YbPt₂ (P6/mmm) by r2SCAN -> theoretical density 15.09 g/cm³, energy relative to competing phases 147 meV/atom, cohesive energy of the solid 5.44 eV per atom, DOS at the Fermi level 1.55 per eV per atom
HgAl₂Te₄ (I4̄) by PBE -> theoretical density 5.39 g/cm³, energy relative to competing phases -11 meV/atom, cohesive energy of the solid 2.77 eV per atom [measured: density = 5.81 g/cm³ (defect chalcopyrite (uncertain))]
LaYNi₄ (F4̄3m) by PBEsol -> theoretical density 8.39 g/cm³, DOS at the Fermi level 0.44 per eV per atom
Zr₃TaC₂N₂ (R3̄m) by r2SCAN -> theoretical density 8.74 g/cm³, energy relative to competing phases -3 meV/atom, cohesive energy of the solid 7.66 eV per atom, DOS at the Fermi level 0.29 per eV per atom
AgFeCrO₅ (C2/c) by r2SCAN+rVV10 -> theoretical density 5.15 g/cm³, energy relative to competing phases 39 meV/atom, cohesive energy of the solid 4.73 eV per atom
Gd₂Cu₆P₅ (I4/mmm) by r2SCAN -> theoretical density 7.09 g/cm³, energy relative to competing phases 62 meV/atom, cohesive energy of the solid 4.31 eV per atom, DOS at the Fermi level 0.33 per eV per atom
LiLuBr₂Cl₂ (P2/c) by r2SCAN+rVV10 -> theoretical density 4.43 g/cm³, energy relative to competing phases 26 meV/atom, cohesive energy of the solid 4.15 eV per atom
InSb2Se3 (P-3m1) by r2SCAN+rVV10 -> theoretical density 5.99 g/cm³, energy relative to competing phases 26 meV/atom, cohesive energy of the solid 3.11 eV per atom, DOS at the Fermi level 0.01 per eV per atom
MnNiSi (F-43m) by PBE -> theoretical density 5.80 g/cm³, energy relative to competing phases 239 meV/atom, cohesive energy of the solid 4.64 eV per atom, DOS at the Fermi level 0.32 per eV per atom
SrPdSn3 (I4mm) by r2SCAN -> theoretical density 6.94 g/cm³, energy relative to competing phases -18 meV/atom, cohesive energy of the solid 3.73 eV per atom, DOS at the Fermi level 0.36 per eV per atom
Li₂Fe₃NbO₈ (Cc) by r2SCAN+U -> theoretical density 4.51 g/cm³, energy relative to competing phases 80 meV/atom
CsKZnTe2 (I4mm) by r2SCAN -> theoretical density 3.24 g/cm³, energy relative to competing phases 150 meV/atom, cohesive energy of the solid 2.43 eV per atom
BaMnP₂ (Amm2) by r2SCAN -> theoretical density 4.42 g/cm³, energy relative to competing phases 31 meV/atom, cohesive energy of the solid 4.01 eV per atom
LaPtGe (Pnma), no spin by r2SCAN -> theoretical density 10.31 g/cm³, cohesive energy of the solid 5.64 eV per atom, DOS at the Fermi level 0.758 per eV per atom
Tl₃La₂Cl₁₅ (R32) by r2SCAN+rVV10 -> theoretical density 2.19 g/cm³, energy relative to competing phases 140 meV/atom, cohesive energy of the solid 3.33 eV per atom
Rb₂Cu₃O₄ (R3̄m) by r2SCAN -> theoretical density 4.74 g/cm³, energy relative to competing phases 53 meV/atom, cohesive energy of the solid 3.70 eV per atom
ErPd₂Si (Pnma) by r2SCAN -> theoretical density 9.87 g/cm³, energy relative to competing phases -8 meV/atom, DOS at the Fermi level 0.33 per eV per atom
AcN (actinium nitride) (Fm3̄m) by optB88-vdW -> theoretical density 9.46 g/cm³, DOS at the Fermi level 0.11 per eV per atom
Sr3Si2O7 (I4/mmm) by r2SCAN -> theoretical density 5.39 g/cm³, energy relative to competing phases 250 meV/atom, cohesive energy of the solid 5.92 eV per atom
CaPtSb (Pnma) by r2SCAN -> theoretical density 8.85 g/cm³, cohesive energy of the solid 4.52 eV per atom, DOS at the Fermi level 0.42 per eV per atom
CaTcO3 (Pnma) by r2SCAN+rVV10 -> theoretical density 5.37 g/cm³, cohesive energy of the solid 5.97 eV per atom
V₂O₃(OH) (Pm) by r2SCAN+rVV10 -> theoretical density 4.51 g/cm³, energy relative to competing phases 16 meV/atom, cohesive energy of the solid 5.73 eV per atom, DOS at the Fermi level 0.32 per eV per atom
HfNiP (I4₁md) by r2SCAN -> theoretical density 10.30 g/cm³, cohesive energy of the solid 5.95 eV per atom, DOS at the Fermi level 0.566 per eV per atom
Li₆Mn₄Sb₅ (I4̄) by r2SCAN -> theoretical density 4.24 g/cm³, energy relative to competing phases 45 meV/atom, cohesive energy of the solid 2.83 eV per atom, DOS at the Fermi level 0.14 per eV per atom